Simulation summary

Crystal & Space group & Case & Theory & Remark & Apparent carrier density from the size of the mean Hall coefficient at 295 K [×10²² cm⁻³] & Hall mobility at 295 K per nm of mean free path [cm²/(V s)] \\
\hline
CaPdIn & Pnma & r2SCAN structure, axes b < a < c & r2SCAN + Boltzmann transport with a constant mean free path & this method missed its lab check; so anisotropic that a polycrystal's value can lie far from the mean & 3.10 & 1.20 \\
magnesium aluminum silicide MgAl₂Si₂ & P3̄m1 & r2SCAN-relaxed structure & PBEsol + Boltzmann transport with a constant mean free path & the same calculation in r2SCAN missed its lab check & 0.714 & 2.44 \\